Formula, Space group, Case, Method, Remark, Result
Zr₂Pd₄ZnAl, No. 164, "Fe_Pd center (next to 4 Pd, 3 Zn and 4 Zr), substitution level 1/16", r2SCAN, -, a 4.261 angstrom; cell parameter along the c axis 8.577 angstrom; average distance from the dopant site to its 11 nearest neighbors 2.702 angstrom; atomic volume change ΔΩ/Ω0 -0.897 %
MgTi₂Pd₉, No. 123, -, r2SCAN, -, a 3.907 angstrom; cell parameter along the c axis 11.73 angstrom
CaCo₂P₂, No. 154, "Cu_Co center (site 2 of 2), substitution level 1/12", r2SCAN, -, a 6.374 angstrom; cell parameter along the c axis 6.565 angstrom; average distance from the dopant site to its 4 nearest neighbors 2.252 angstrom; atomic volume change ΔΩ/Ω0 1.845 %
Ba₉In₄, No. 87, -, r2SCAN, -, a 14.11 angstrom; cell parameter along the c axis 5.985 angstrom; volumetric mass density 4.725 g cm⁻³; mean NN distance 3.602 angstrom; shortest interatomic distance 3.549 angstrom
GaAl₅P₅As, No. 156, "Zn_Al center (site 4 of 5), substitution level 1/20", r2SCAN, -, a 3.891 angstrom; cell parameter along the c axis 19.10 angstrom; average distance from the dopant site to its 4 nearest neighbors 2.377 angstrom; atomic volume change ΔΩ/Ω0 -0.132 %
Ti₄SnN₂O, No. 187, -, r2SCAN, -, a 3.063 angstrom; cell parameter along the c axis 11.83 angstrom
FeN₂, No. 58, -, r2SCAN, -, a 3.814 angstrom; b 4.601 angstrom; cell parameter along the c axis 2.570 angstrom; volumetric mass density 6.175 g cm⁻³; mean NN distance 1.522 angstrom; shortest interatomic distance 1.317 angstrom
Ta2WO6, P42/mnm, -, r2SCAN, -, a 4.951 angstrom; cell parameter along the c axis 8.469 angstrom; volumetric mass density 10.27 g cm⁻³; mean NN distance 2.013 angstrom; shortest interatomic distance 1.980 angstrom
cubic SrTiO₃, No. 221, "Zr_Sr center, 25% Zr substitution", r2SCAN, "doubtful: the cells may differ in a second way, such as a distortion that only some of them made, so their differences needn't come from the stated change", a 3.886 angstrom; average distance from the dopant site to its 12 nearest neighbors 2.550 angstrom; atomic volume change ΔΩ/Ω0 -1.602 %
cubic ZnS, -, "Nb_Zn center, substitution level 1/16", r2SCAN, -, a 5.413 angstrom; average distance from the dopant site to its 4 nearest neighbors 2.418 angstrom; atomic volume change ΔΩ/Ω0 1.577 %
cubic CaMn₇O₁₂, -, "F_O center, 4.17% F substitution", r2SCAN, not the ground state, a 7.393 angstrom; average distance from the dopant site to its 3 nearest neighbors 2.055 angstrom; atomic volume change ΔΩ/Ω0 1.436 %
CdZn4O5, I-4m2, "Ga substituting for Zn (site 1 of 2), 1 in 20", r2SCAN, -, a 3.278 angstrom; cell parameter along the c axis 23.49 angstrom; average distance from the dopant site to its 4 nearest neighbors 1.870 angstrom; atomic volume change ΔΩ/Ω0 0.286 %